- near-interfacial H_i defect in a heterostructure of a-Al2O3 on bixbyite In2O3(001), 7.3 Å into the bixbyite In2O3 from interface 1, bonded to 1 O at charge +1, bonded to 2 In at charge -1: TASK (remark: one site in one model; one charge is only metastable; its depth differs with its charge; the same calculation in HSE06 missed its lab check) E(+1/0) − E_V in bixbyite In2O3 4.87 eV, E(+1/-1) − E_V in bixbyite In2O3 3.26 eV